Simulation summary

We ran DFT-r2SCAN on Zr3Co2 (#12) and found that its plasma frequency is 2.44 eV, its rms Fermi velocity is 2.42 ×10⁵ m/s, its resistivity times mean free path is 21.4 ×10⁻¹⁶ Ω m², its lowest plasma frequency is 1.97 eV, its highest plasma frequency is 2.97 eV and its resistivity times mean free path along best axis is 15.5 ×10⁻¹⁶ Ω m².
When LaPdBN (#129) is calculated with DFT-r2SCAN, the nearest neighbours (B–N) is 1.41 Å, the nearest neighbours (Pd–B) is 2.32 Å and the nearest neighbours (La–N) is 2.51 Å.
When Ag3Ga3SiSe8 (#81) is calculated with r2SCAN+rVV10, the mean Bader basin volume (Ag) is 22.8 Å³, the mean Bader basin volume (Ga) is 14.6 Å³, the mean Bader basin volume (Si) is 8.8 Å³ and the mean Bader basin volume (Se) is 31.2 Å³.
When LaFe2Ga2C (P4/mmm) is calculated with DFT-r2SCAN, the field gradient Vzz (Ga) is 2.31 ×10²¹ V/m², the field gradient's asymmetry (Ga) is 0.00, the quadrupole coupling size (Ga) is 9.53 MHz, the highest NQR line (Ga) is 4.77 MHz, the field gradient Vzz (C) is 2.00 ×10²¹ V/m² and the field gradient's asymmetry (C) is 0.00.